{"formula": "ScAlO₂Cl₂", "sg": "Pmm2, orthorhombic", "xc": "r2SCAN+rVV10", "calculated band gap [eV]": 4.56}
{"formula": "ordered In₀.₆₂₅Al₀.₃₇₅Sb", "sg": "R3m, rhombohedral", "xc": "GGA-PBEsol", "remark": "doubtful: the gap is so narrow that the bands may be crossed or inverted", "calculated band gap [eV]": 0.10}
{"formula": "Zn3S2Te", "sg": "I-4m2", "case": "+2.4% biaxial strain in the (001) plane", "xc": "r²SCAN", "calculated band gap [eV]": 1.75}
{"formula": "vacancy-ordered double perovskite Cs2HfBr6", "sg": "Fm-3m", "xc": "r²SCAN", "calculated band gap [eV]": 3.68}
{"formula": "SrAs₂Sc₂O₇", "sg": "R32, rhombohedral", "xc": "TASK", "calculated band gap [eV]": 5.33}
{"formula": "CdPb₂S₃", "sg": "Immm, orthorhombic", "case": "keeping the MgPb₂S₃ lattice", "xc": "HSE", "calculated band gap [eV]": 1.00}
{"formula": "CsRbHOCl", "sg": "P1, triclinic", "case": "biaxially strained by +0.75% in the (001) plane", "xc": "HSE", "calculated band gap [eV]": 4.64}
{"formula": "Rb2HfCl6", "sg": "P-3m1", "case": "on the lattice of Rb2TiCl6", "xc": "HSE", "calculated band gap [eV]": 5.38}
{"formula": "ordered W₀.₂₅Mo₀.₇₅S₁.₅Te₀.₅", "sg": "P3m1, trigonal", "case": "biaxially strained by -1.2% in the (0001) plane", "xc": "rev-vdW-DF2", "calculated band gap [eV]": 0.36}
{"formula": "ordered GaTe₀.₂₅Se₀.₂₅S₀.₅", "sg": "Cm, monoclinic", "case": "+2% equibiaxial strain in (100), other strain components zero", "xc": "rVV10", "calculated band gap [eV]": 0.15}
{"formula": "ZrAgGa₂", "sg": "P4/mmm, tetragonal", "case": "1.5 GPa", "xc": "rev-vdW-DF2", "calculated band gap [eV]": 0.00}
{"formula": "BaSrPH", "sg": "P63mc", "xc": "HISS", "calculated band gap [eV]": 2.74}
{"formula": "chalcopyrite ZnSnN₂", "case": "uniaxial strain ∥ [001]: -1%", "xc": "r²SCAN", "calculated band gap [eV]": 0.39}
{"formula": "Pd₅AgTe", "sg": "P4/mmm, tetragonal", "xc": "HISS", "calculated band gap [eV]": 0.00}
{"formula": "Zn₆S₂TeSe₃", "sg": "P1, triclinic", "xc": "HSE", "calculated band gap [eV]": 2.45}
{"formula": "VZrTaO₆", "sg": "P4₂nm, tetragonal", "case": "keeping the VRuTaO₆ lattice", "xc": "GGA-PBEsol", "calculated band gap [eV]": 0.00}
{"formula": "CdMg₂Te₃", "sg": "Cc, monoclinic", "xc": "HSE", "calculated band gap [eV]": 2.66}
{"formula": "Au₂InSn", "sg": "I-4m2, tetragonal", "case": "keeping the Au₂PdSn lattice", "xc": "HSE", "calculated band gap [eV]": 0.00}
{"formula": "ordered Ba₀.₅Sr₂.₅SiO₅", "sg": "Fmm2, orthorhombic", "case": "biaxially strained by -1.2% in the (001) plane", "xc": "SCAN", "calculated band gap [eV]": 4.25}
{"formula": "Hg₃Se₂Cl₂", "sg": "I2₁3, cubic", "case": "keeping the Hg₃Te₂Cl₂ lattice", "xc": "DFT-LDA", "calculated band gap [eV]": 1.65, "experiment": "unstrained Hg3Se2Cl2 (I213): band gap = 3.2 eV"}
{"formula": "CsPbBr₃", "sg": "I4/mcm, tetragonal", "case": "biaxially strained by -0.8% in the (110) plane", "xc": "revM06", "calculated band gap [eV]": 4.08}
{"formula": "rhombohedral Ni₃Se₂", "xc": "HSE03", "calculated band gap [eV]": 0.00}
{"formula": "ordered Hg₀.₅Zn₀.₅Se", "sg": "P-4m2, tetragonal", "case": "1.5 GPa", "xc": "HSE", "calculated band gap [eV]": 0.96}
{"formula": "GaAl2Sb3", "sg": "I-4m2", "xc": "sX-LDA", "calculated band gap [eV]": 1.21}